When K2NiF4-type Rb2ZnF4 (I4/mmm) is calculated with HSE, the calculated least direct gap is 7.79 eV, the calculated band gap with spin-orbit coupling is 6.73 eV, the density is 4.32 g/cm³ and the energy above competing phases is -12 meV/atom. When a (301)-oriented surface of tetragonal Au4 Sc1 (I4/m) is calculated with r²SCAN, the work function is 4.29 eV. When Hf2NiGa3 (Cm) is calculated with r²SCAN, the calculated band gap is 0.00 eV. We ran r²SCAN on a (001)-oriented surface of triclinic Ag7 Cd1 Li4 (P-1) and found that its adsorption energy of H by r2SCAN is -0.29 eV, its adsorption energy of S by r2SCAN is -1.77 eV and its adsorption energy of H less that of S by r2SCAN is 1.48 eV.